Computed values

* LaY [P6_3/mmc, no. 194], at p = 4 GPa: SCAN (remark: doubtful: it includes the strain energy of another functional's geometry) enthalpy with the P-6m2 phase taken as zero -10.33 meV per atom